DFT results

Formula  Symmetry  System  Method  Result
calcium gold silicide Ca5AuSi2  Fmmm  Ga substitutional on Si (Ga_{Si}), site fraction 1/8  GGA-PBEsol  lattice constant a 10.64 Å; b-axis length 10.71 Å; lattice constant c 14.88 Å; mean nearest-neighbor distance d_NN of the dopant site 2.458 Å; volume change per atom 0.544 %
γ-TiAl  P4/mmm  Sb substituting for Ti, 1 in 16  r²SCAN  lattice constant a 2.818 Å; lattice constant c 4.099 Å; mean dopant–neighbour distance over the 12 closest atoms 2.875 Å; volume change per atom 1.358 %